{"compound": "KCN", "space_group": "Pmmn", "system": "+6.75% shear strain between [001] and [100]", "method": "GGA-PBEsol", "remark": "without LO-TO splitting", "highest phonon wavenumber at q = 0 (without LO–TO splitting) [1/cm]": 2095}
{"compound": "Ni2AuCu3", "space_group": "No. 123", "method": "r²SCAN", "wavenumber of the lowest-lying optical phonon at the Brillouin zone centre (negative if imaginary) [1/cm]": 95.19}
{"compound": "InB3P2Sb2", "space_group": "P-4m2", "method": "GGA-PBEsol", "wavenumber of the lowest-lying optical phonon at the Brillouin zone centre (negative if imaginary) [1/cm]": 68.16}
{"compound": "TaNbW6", "space_group": "No. 123", "method": "MACE-MPA-0 (machine-learned potential)", "remark": "without LO-TO splitting", "highest phonon wavenumber at q = 0 (without LO–TO splitting) [1/cm]": 247}